Computed values

the reaction Sc(acac)* + H* → Sc* + Hacac* on Al/Sc-terminated Al3Sc(111), Hacac: acetylacetone (enol), acac: acetylacetonate; RPBE//rev-vdW-DF2 (remark: the saddle is only one stage's, and another may be higher; the barrier may be too low, as DFT didn't follow the whole path; DFT didn't follow the whole path); activation energy Ea (reference: reactants adsorbed separately): 3.66 eV